Calculated properties

Crystal & Space group & System & Theory & Remark & Result \\
\hline
β-Y₂Si₂O₇ & C2/m & substitutional Sn impurity at the Y site (Sn_Y), on 1 of 6 sublattice sites & HSE06 & - & lattice constant a 6.865 Å; lattice constant b 8.984 Å; lattice constant c 4.722 Å; mean distance from the doped site to its 6 nearest neighbours 2.256 Å; change in volume per atom -0.395 % \\
Sc2Co3Pt & P63/mmc & - & HISS & - & density of states within about 0.4 eV of the Fermi level 0.374 states/eV per atom; spin polarisation near the Fermi level -17.62 %; largest spin moment on one atom 1.855 μB \\
ZnPt₂Ti₃ & Pmma & substitutional Mn impurity at the Ti site (Mn_Ti) (next to 6 Pt, 4 Ti and 2 Zn), on 1 of 12 sublattice sites & r²SCAN+rVV10 & doubtful & density of states within about 0.4 eV of the Fermi level 0.657 states/eV per atom; spin polarisation near the Fermi level 10.15 %; net spin moment of the cell 9.379 μB; largest spin moment on one atom 3.919 μB \\
Ti4V9 & R-3m & - & PBEsol & - & density of states within about 0.4 eV of the Fermi level 1.592 states/eV per atom \\
Ni₆TiGe & P4/mmm & neutral vacant Ge site (Va_Ge), 32-site supercell & optB88-vdW & - & density of states within about 0.4 eV of the Fermi level 0.844 states/eV per atom \\
Al₂Ti₂Hf & - & (100) film, about 7 Å thick, orientation given in the ordered crystal's axes, with magnesium in place of the outermost aluminum & r²SCAN & - & spin polarisation near the Fermi level 11.81 %; largest spin moment on one atom 0.984 μB \\
Pd₁₀Mn (001) surface & C2/m & t_film = 11.8 Å & HSE06 & - & calculated band gap 0.0 eV \\
V6Mo & C2/m & (100) surface, 4.4 Å film & PBEsol & - & surface energy 3.1 J/m2 \\
Al₃Ni₃Co (110) surface & Imm2 & t_film = 10.5 Å & MACE-MPA-0 (machine-learned potential) & - & surface energy 1.3 J/m2 \\
RuSr₂H₆ (110) surface & Fm3̄m & t_film = 5.3 Å & r²SCAN & - & ionization energy 3.9 eV \\
CoNbP (100) surface & Pnma & t_film = 12.1 Å & MS-PBEl & doubtful: it includes the strain energy of another functional's geometry & surface energy 2.8 J/m2 \\
Bi₂Zn₂Ba (100) surface & I4/mmm & t_film = 7.5 Å & PBEsol & - & surface energy 0.5 J/m2 \\
Sc4ZrRh5 & P4/mmm & Nb substituting for Zr, 1 in 4 & r²SCAN & - & lattice constant a 3.222 Å; lattice constant c 16.11 Å; mean distance from the doped site to its 8 nearest neighbours 2.762 Å; change in volume per atom -0.713 % \\
TaZrSe₂Te₂ & P3̄m1 & neutral interstitial Te (Teᵢ), 24-site supercell & r²SCAN-L & - & density of states within about 0.4 eV of the Fermi level 0.425 states/eV per atom \\
kieserite-type H₂NiSeO₅ & - & - & rSCAN & - & largest spin moment on one atom 1.698 μB \\
Ti₄N₃ (100) surface & I4/mmm & t_film = 6.3 Å & r²SCAN & - & density of states within about 0.2 eV of the Fermi level 0.571 states/eV per atom \\